r2SCAN+rVV10 predicts that SiI$_4$ adsorbed on the α-cristobalite SiO$_2$ (101) surface with 2.4 OSiMe3 nm⁻² and 2.4 OH nm⁻² (coverage 0.61 per nm², intact) (remark: distant slab atoms move, so it may depend on the cell's size; one of several forms of this termination) has a deformation energy of the surface of 0.05 eV, a deformation energy of the adsorbate of 0.01 eV, an interaction energy of the deformed adsorbate and surface of -0.57 eV, a nonlocal dispersion term of the adsorption energy of -0.47 eV, a zero-point energy change on adsorption of 0.01 eV and a highest harmonic wavenumber of the adsorbate of 407 cm-1.

r2SCAN+rVV10 gives Si3H8 adsorbed on bare Cu(111) (coverage 1.14 per nm², intact) (remark: partly dissociated, with a bond stretched by over 18%) a deformation energy of the surface of 0.19 eV, a deformation energy of the adsorbate of 3.58 eV, an interaction energy of the deformed adsorbate and surface of -5.80 eV and a nonlocal dispersion term of the adsorption energy of -0.66 eV.

r2SCAN+rVV10 gives SnCl$_4$ adsorbate on a clean TiSi$_2$(001) substrate (C54 phase) (coverage 0.64 per nm², intact) (remark: partly dissociated, with a bond stretched by over 18%; the thin slab distorts; the surface is metastable, as it has a lower form; at best metastable, as a reacted form is lower in r2SCAN+rVV10) a deformation energy of the surface of 0.43 eV, a deformation energy of the adsorbate of 3.58 eV, an interaction energy of the deformed adsorbate and surface of -8.85 eV, a nonlocal dispersion term of the adsorption energy of -0.49 eV, a zero-point energy change on adsorption of -0.01 eV and a highest harmonic wavenumber of the adsorbate of 328 cm-1.

r2SCAN+rVV10 gives H$_2$O/aminated m-HfO$_2$(001) (3.8 μ-NH$_2$ and 3.8 μ-OH per nm²) (coverage 0.95 per nm², intact) (remark: the surface is metastable, as it has a lower form; at best metastable, as a reacted form is lower in r2SCAN+rVV10) a deformation energy of the surface of 0.25 eV, a deformation energy of the adsorbate of 0.03 eV, an interaction energy of the deformed adsorbate and surface of -1.17 eV, a nonlocal dispersion term of the adsorption energy of -0.16 eV, a zero-point energy change on adsorption of 0.11 eV and a highest harmonic wavenumber of the adsorbate of 3830 cm-1.

r2SCAN+rVV10 gives InMe3 adsorbed on Ge(100)-(2×1), with one OH and one H on each dimer, and every OH on the same side of the row (coverage 0.78 per nm², intact) (remark: at best metastable, as a reacted form is lower in r2SCAN+rVV10) a deformation energy of the surface of 0.10 eV, a deformation energy of the adsorbate of 0.09 eV, an interaction energy of the deformed adsorbate and surface of -1.27 eV and a nonlocal dispersion term of the adsorption energy of -0.37 eV.

r2SCAN+rVV10 gives disilazane adsorbed on hydroxylated α-Al2O3(0001), with 15.3 bridging OH per nm² (coverage 0.73 per nm², intact) a deformation energy of the surface of 0.05 eV, a deformation energy of the adsorbate of 0.02 eV, an interaction energy of the deformed adsorbate and surface of -0.85 eV and a nonlocal dispersion term of the adsorption energy of -0.30 eV.

r2SCAN+rVV10 predicts that trifluoroacetylacetone (enol) adsorbed on a free monolayer of MoS2 (coverage 0.72 per nm², intact) has a deformation energy of the surface of 0.00 eV, a deformation energy of the adsorbate of 0.01 eV, an interaction energy of the deformed adsorbate and surface of -0.55 eV and a nonlocal dispersion term of the adsorption energy of -0.41 eV.

r2SCAN+rVV10 predicts that Sn(NMe2)4 adsorbed on bare AlN(10-10) (coverage 0.59 per nm², intact) (remark: at best metastable, as a reacted form is lower in r2SCAN+rVV10) has a deformation energy of the surface of 0.86 eV, a deformation energy of the adsorbate of 2.41 eV, an interaction energy of the deformed adsorbate and surface of -8.58 eV and a nonlocal dispersion term of the adsorption energy of -0.98 eV.